Calculated properties

We ran GGA-PBEsol on the band of the bend of GeH bonded to Ge and two Si (4 modes per cell) at the reacting site before the step H* + H* → H2(g) (at the two atoms of one dimer (Ge-H and Ge-H)) on Si(001)-2×1 without spectator adsorbates (2.4 nm² per periodic cell) (remark: not checked against measurements; rough, from few k-points) and found that its infrared intensity (per cell, summed over both in-plane directions) is 1400 km/mol.
When the band of the O-H stretch of hydrogen-bonded OH bonded to Si (the higher in wavenumber of 2 such; one mode per cell) at the reacting site before the step O-H* + O-SiCl3* → (O)2SiCl2* + HCl (earlier: SiCl4 binds at O-H and loses Cl as HCl) on amorphous SiO₂ with 4.1 OH/nm² (1.5 nm² per periodic cell) is calculated with GGA-PBEsol (remark: not checked against measurements; one small patch, and a learned potential made the glass; rough, from few k-points), the infrared intensity (per cell, summed over both in-plane directions) is 470 km/mol.